formula; case; theory; remark; longitudinal surface stress along the 5.06 Å edge of the surface cell (negative if compressive) [N/m]; surface stress component perpendicular to the 5.06 Å axis (positive in tension) [N/m]; magnitude of the surface shear stress along the 5.06 Å cell edge [N/m]
vacuum-separated ZrO₂ (100) slab containing 3 cation planes and constructed from the non-centrosymmetric orthorhombic structure (space group Pca2_1); polar axis: c, adsorbates: none; r2SCAN+rVV10; "not checked against measurements; it may have no barrier to the lower form; only metastable"; -0.79; 0.10; 3.66